First-principles data

According to transition-state theory on optB88-vdW//r2SCAN+rVV10, the reaction O-H* + Ru(tmm)(CO)3 → O-Ru(CO)3(tmm·H)* (Ru(tmm)(CO)3 = tricarbonyl(trimethylenemethane)ruthenium) at a full inhibitor layer of 2,2,6,6-tetramethyl-3,5-heptanedione (enol) (bound by Hthd + OH* → C11H19O2* + H2O; 1.4 per nm²) on a-SiO2 with an OH site density of 4.1 sites/nm² (1.45 nm² cell, gas at 10 Pa) (remark: not checked against measurements; an unconfirmed saddle; one patch of a glass that a learned potential made; the reference layer relaxed to a lower form; the slab has a lower form; with estimated vibrations) has an Arrhenius Ea of the reaction from the adsorbed state at 250 °C of 1.87 eV, a log10(k/s⁻¹) from the adsorbed state at 250 °C of -6.1, a log10 of the reverse rate constant in s⁻¹ at 250 °C of 5.1 and a log10(forward TOF / s⁻¹) at 250 °C, without the back reaction of -13.3.
At the transition-state theory on optB88-vdW//r2SCAN+rVV10 level, the reaction Hf(NEtMe)4 → C12H31HfN4* + H* (by C-H scission; Hf(NEtMe)4 = tetrakis(ethylmethylamido)hafnium) at a full inhibitor layer of butanethiol (bound by BuSH → C4H9* + S* + ½ H2; 2.7 per nm²) on bare W(110) slab (1.48 nm² cell, gas at 10 Pa) (remark: not checked against measurements; its electronic state is in doubt; the inhibitors move aside, over an unknown barrier; with estimated vibrations) shows an Arrhenius Ea of the reaction from the adsorbed state at 250 °C of 0.84 eV and a log10(k/s⁻¹) from the adsorbed state at 250 °C of 1.3.
According to transition-state theory on r2SCAN+rVV10, the reaction [C4H10N]* + MoCl5 → Cl* + [C4H10N]MoCl4 at a full inhibitor layer of butylamine (bound by BuNH2 → C4H10N* + ½ H2; 5.6 per nm²) on TiN(100) (clean surface) (1.78 nm² cell, gas at 10 Pa) (remark: not checked against measurements; from a constrained structure, not a true saddle; the adsorbed precursor is ionized, so this holds only at about one per cell; the top may be a constrained point on the way into the layer; with estimated vibrations) has an Arrhenius Ea of the reaction from the adsorbed state at 400 °C of 0.46 eV, a log₁₀ of the Arrhenius prefactor for the surface reaction starting from the adsorbed state, in s⁻¹, at 400 °C of 12.2 and a log10(k/s⁻¹) from the adsorbed state at 400 °C of 8.8.
According to transition-state theory on rev-vdW-DF2//r2SCAN+rVV10, the reaction Ru(EtCp)2 → C14H17Ru* + H* (by C-H scission; Ru(EtCp)2 = bis(ethylcyclopentadienyl)ruthenium) at a full inhibitor layer of ethanethiol (bound by EtSH → C2H5S* + ½ H2; 6.3 per nm²), less one molecule per cell, on bare Ru(0001) slab (1.57 nm² cell, gas at 10 Pa) (remark: not checked against measurements; an unconfirmed saddle; with estimated vibrations) has an Arrhenius Ea of the reaction from the adsorbed state at 250 °C of 0.91 eV, a log10(k/s⁻¹) from the adsorbed state at 250 °C of 4.0, a log10 of the reverse rate constant in s⁻¹ at 250 °C of 9.1 and a log10 of the fraction of impinging molecules that react at 250 °C of -10.2.
At the transition-state theory on optB88-vdW//r2SCAN+rVV10 level, the reaction O-H* + HfCp(NMe2)3 → O-Hf(C5H5)(NMe2)2* + HNMe2 (HfCp(NMe2)3 = (cyclopentadienyl)tris(dimethylamido)hafnium) at a full inhibitor layer of benzenethiol (bound by PhSH + OH* → C6H5S* + H2O; 4.2 per nm²) on a-HfO2 with an OH site density of 6.7 sites/nm² (1.19 nm² cell, gas at 10 Pa) (remark: not checked against measurements; a higher saddle may lie on the way; a surface atom is drawn up, over an unknown barrier; an unconfirmed saddle; one patch of a glass that a learned potential made; with estimated vibrations) shows an Arrhenius Ea of the reaction from the adsorbed state at 250 °C of 3.19 eV, a log10(k/s⁻¹) from the adsorbed state at 250 °C of -22.7 and a log10 of the fraction of impinging molecules that react at 250 °C of -32.7.
According to transition-state theory on ωB97M-V//r2SCAN+rVV10, the reaction [C2H3O2]* + Ru(EtCp)2 → EtCp* + [C2H3O2]Ru(EtCp)* (Ru(EtCp)2 = bis(ethylcyclopentadienyl)ruthenium) at a full inhibitor layer of acetic acid (bound by AcOH + OH* → C2H3O2* + H2O; 5.4 per nm²) on a-Al2O3 with an OH site density of 7.2 sites/nm² (1.11 nm² cell, gas at 10 Pa) (remark: not checked against measurements; crowded by its periodic images; from a constrained structure, not a true saddle; one patch of a glass that a learned potential made; the reference layer relaxed to a lower form; the slab has a lower form; with estimated vibrations) has an Arrhenius Ea of the reaction from the adsorbed state at 250 °C of 5.24 eV and a log10(k/s⁻¹) from the adsorbed state at 250 °C of -38.6.
According to transition-state theory on HSE06-D3(BJ)//r2SCAN+rVV10, the reaction [C5H7O2]* + Mo(NMe2)4 → NMe2* + [C5H7O2]Mo(NMe2)3 (Mo(NMe2)4 = tetrakis(dimethylamido)molybdenum) at a full inhibitor layer of acetylacetone (enol) (bound by Hacac + NH2* → C5H7O2* + NH3; 3.4 per nm²) on amorphous Si3N4 film surface with NH2 and NH site densities of 4.3 and 4.3 nm⁻², respectively (1.16 nm² cell, gas at 10 Pa) (remark: not checked against measurements; from a constrained structure, not a true saddle; its edge-sharing tetrahedra may be unusually reactive; one patch of a glass that a learned potential made; the slab has a lower form; with estimated vibrations) has an Arrhenius Ea of the reaction from the adsorbed state at 250 °C of 5.82 eV, a log10(k/s⁻¹) from the adsorbed state at 250 °C of -43.0 and a log10 of the fraction of impinging molecules that react at 250 °C of -57.8.
According to transition-state theory on ωB97M-V//r2SCAN+rVV10, the reaction N-H* + Hf(MeCp)2Me2 → N-Hf(MeCp)2Me* + CH4 (with that N pulled off the surface in the product's settled form, so that the unit has no bond to the surface; Hf(MeCp)2Me2 = dimethylbis(methylcyclopentadienyl)hafnium) on AlN(0001) with every outermost Al atom capped, 75% by NH2 and 25% by NH3 (1.00 nm² cell, gas at 10 Pa) (remark: r2SCAN+rVV10 missed its lab check on sticking probabilities; the polar slab has an unscreened field; the saddle covers only part of the step) has an Arrhenius Ea of the reaction from the adsorbed state at 250 °C of 2.25 eV, a log10(k/s⁻¹) from the adsorbed state at 250 °C of -10.2 and a log10 of the fraction of impinging molecules that react at 250 °C of -20.6.
According to transition-state theory on r2SCAN+rVV10, the reaction MoO2Cl2 → MoO2Cl* + Cl* at a full inhibitor layer of ethanethiol (bound by EtSH → C2H5S* + ½ H2; 5.9 per nm²), less one molecule per cell, on bare Mo(110) slab (1.54 nm² cell, gas at 10 Pa) (remark: not checked against measurements; from a constrained structure, not a true saddle; the adsorbed precursor is ionized, so this holds only at about one per cell; the rate leaves out the wait in a deeper state, so may be far too fast; the top may be a constrained point on the way into the layer; with estimated vibrations) has an Arrhenius Ea of the reaction from the adsorbed state at 400 °C of 0.07 eV, a log₁₀ of the Arrhenius prefactor for the surface reaction starting from the adsorbed state, in s⁻¹, at 400 °C of 12.2 and a log10(k/s⁻¹) from the adsorbed state at 400 °C of 11.6.
At the transition-state theory on r2SCAN+rVV10 level, the reaction BuSH → SBu* + H* (by S-H scission; BuSH = butanethiol) on bare Pt(111) (1.07 nm² cell, gas at 10 Pa) (remark: this method missed its lab check on sticking probabilities; its electronic state is in doubt) shows an Arrhenius Ea of the reaction from the adsorbed state at 250 °C of 0.10 eV, a log₁₀ of the Arrhenius prefactor for the surface reaction starting from the adsorbed state, in s⁻¹, at 250 °C of 12.7, a log10(k/s⁻¹) from the adsorbed state at 250 °C of 11.7, a log10 of the reverse rate constant in s⁻¹ at 250 °C of 4.8 and a log10 of the fraction of impinging molecules that react at 250 °C of 0.0.
At the transition-state theory on optB88-vdW//r2SCAN+rVV10 level, the reaction O-H* + MoF6 → O-MoF5* + HF on amorphous Si2N2O with 1.7 NH2, 3.4 OH and 3.4 NH per nm² (1.18 nm² cell, gas at 10 Pa) (remark: r2SCAN+rVV10 missed its lab check on sticking probabilities; includes a surface proton's move; its edge-sharing tetrahedra may be unusually reactive; one patch of a glass that a learned potential made; the slab has a lower form) shows an Arrhenius Ea of the reaction from the adsorbed state at 250 °C of 0.68 eV and a log10(k/s⁻¹) from the adsorbed state at 250 °C of 6.5.
According to transition-state theory on optB88-vdW//r2SCAN+rVV10, the reaction [C6H6N]* + MoCl5 → Cl* + [C6H6N]MoCl4 at a full inhibitor layer of aniline (bound by aniline + OH* → C6H6N* + H2O; 4.2 per nm²) on Cu2O(100) slab with 5.6 bridge-bonded OH per nm² (native Cu oxide model) (1.43 nm² cell, gas at 10 Pa) (remark: not checked against measurements; a surface atom is drawn up, over an unknown barrier; from a constrained structure, not a true saddle; its electronic state is in doubt; the adsorbed precursor is ionized, so this holds only at about one per cell; with estimated vibrations) has an Arrhenius Ea of the reaction from the adsorbed state at 400 °C of 2.29 eV and a log10(k/s⁻¹) from the adsorbed state at 400 °C of -4.3.
At the transition-state theory on optB88-vdW//r2SCAN+rVV10 level, the reaction O-H* + Ru(tmm)(CO)3 → O-Ru(CO)3(tmm·H)* (Ru(tmm)(CO)3 = tricarbonyl(trimethylenemethane)ruthenium) at a full inhibitor layer of butanethiol (bound by BuSH + OH* → C4H9S* + H2O; 3.1 per nm²) on a-Ta2O5 with an OH site density of 4.7 sites/nm² (1.27 nm² cell, gas at 10 Pa) (remark: not checked against measurements; one patch of a glass that a learned potential made; the slab has a lower form; with estimated vibrations) shows an Arrhenius Ea of the reaction from the adsorbed state at 250 °C of 1.55 eV, a log10(k/s⁻¹) from the adsorbed state at 250 °C of -2.3, a log10 of the reverse rate constant in s⁻¹ at 250 °C of -0.2 and a log10(forward TOF / s⁻¹) at 250 °C, without the back reaction of -8.6.
At the transition-state theory on optB88-vdW//r2SCAN+rVV10 level, the reaction SiMe(NMe2)3 → C7H20N3Si* + H* (by C-H scission; SiMe(NMe2)3 = tris(dimethylamino)(methyl)silane) on bare Cu(111) slab (0.88 nm² cell, gas at 10 Pa) (remark: r2SCAN+rVV10 missed its lab check on sticking probabilities) shows an Arrhenius Ea of the reaction from the adsorbed state at 250 °C of 0.66 eV, a log10(k/s⁻¹) from the adsorbed state at 250 °C of 8.3, a log10 of the reverse rate constant in s⁻¹ at 250 °C of 9.4 and a log10 of the fraction of impinging molecules that react at 250 °C of -5.3.